DFT results

| formula | space group | case | functional | remark | result |
|---|---|---|---|---|---|
| calcium rhodium ruthenium oxide CaRh2RuO6 | R3, #146 | - | r2SCAN | - | average Bader charge of Ca 1.59 e; average Bader charge of Rh 1.35 e; average Bader charge of Ru 1.84 e; average Bader charge of O -1.02 e |
| Nb2Ru5SiB2 | P4/mbm, #127 | - | r2SCAN | - | L* value 79; CIELAB red-green coordinate a* -1; colour coordinate b* 2; colour coordinate C* (CIELAB) 2 |
| Sc-Zr-Zn compound Sc4ZrZn | P4/mmm, #123 | - | r2SCAN | - | single-crystal elastic constant C11 118 GPa; single-crystal elastic constant C12 27.2 GPa; single-crystal elastic constant C13 50.3 GPa; single-crystal elastic constant C33 93.8 GPa; single-crystal elastic constant C44 57.6 GPa; single-crystal elastic constant C66 29.1 GPa |
| Sc-Ga-Sn compound Sc2GaSn | P21/m, #11 | 119Sn Mössbauer effect | r2SCAN | - | isomeric shift of Sn referred to CaSnO3 or SnO2 1.81 mm/s; Mössbauer quadrupole splitting of tin 0.71 mm/s; Vzz(Sn) -8.11 ×10²¹ V/m²; Sn quadrupolar asymmetry parameter ηQ 0.55 |
| Mg16Al13 | Cm | - | r2SCAN | - | single-crystal elastic constant C46 -1.5 GPa |
| silver lead plutonium chloride AgPbPuCl6 | P42nm, #102 | - | r2SCAN+U | - | number of electrons in occupied 5f states per Pu atom 5.2; Pu 5f-band center vs. VBM (occupied states) -0.48 eV; number of electrons in occupied 3p states per Cl atom 5.4; Cl 3p-band center vs. VBM (occupied states) -2.70 eV |
| strontium copper ruthenium oxide Sr6CuRu2O12 | C2/m, #12 | - | r2SCAN+U | - | number of electrons in occupied 3d states per Cu atom 9.2; Cu 3d-band center vs. VBM (occupied states) -3.32 eV; number of electrons in occupied 4d states per Ru atom 5.6; Ru 4d-band center vs. VBM (occupied states) -4.21 eV; number of electrons in occupied 2p states per O atom 5.1; O 2p-band center vs. VBM (occupied states) -2.41 eV |
| Y-Mg-Au compound YMg5Au2 | Immm, #71 | - | r2SCAN | metallic, and in good metals electrons carry most of the heat | Pugh's ratio B/G 2.58; speed of longitudinal sound waves 3.99 km/s; speed of sound (transverse waves) 2.02 km/s; Debye velocity 2.26 km/s; Debye temperature 241 K; theoretical minimum κL 0.57 W/(m K) |
| Co-Pd-Cu compound CoPd6Cu5 | Immm, #71 | - | r2SCAN | - | computed energy band gap 0.00 eV |
| Zn28In | I-43m | - | r2SCAN | - | free-carrier plasma frequency 7.92 eV; rms electron group velocity at EF 11.6 ×10⁵ m/s; bulk resistivity × electron mean free path 9.67 ×10⁻¹⁶ Ω m² |
| zirconium niobium antimonide Zr3NbSb | C2/m, #12 | 121Sb Mössbauer effect | r2SCAN | - | isomer shift at Sb nuclei (InSb standard) 2.01 mm/s; Sb quadrupole coupling constant -3.70 mm/s; Vzz(Sb) 8.44 ×10²¹ V/m²; Sb quadrupolar asymmetry parameter ηQ 0.05 |
| Rb-Pb compound RbPb | I41/acd, #142 | - | r2SCAN | - | me* 0.38 m_e |
| copper magnesium tin sulfide CuMg3Sn2S8 | Imm2, #44 | - | r2SCAN | - | cell volume per atom 20.8 A^3/atom |
| C10H28Co2N2O18 | P-1, #2 | - | r2SCAN+U+rVV10 | - | average Bader charge of N -0.52 e; average Bader charge of H 0.41 e; average Bader charge of Co 1.47 e; average Bader charge of C 0.84 e; average Bader charge of O -1.21 e |
| CaZrP2 | R-3m | - | r2SCAN | - | absolute value of the nuclear quadrupole coupling constant of zirconium 7.85 MHz; highest zero-field quadrupole resonance frequency of the Zr nuclei 2.35 MHz; Vzz(P) -0.60 ×10²¹ V/m²; P quadrupolar asymmetry parameter ηQ 0.00 |
| VPd5Pt6 | Cmmm | - | r2SCAN | - | magnetic moment 0.00 μB per atom |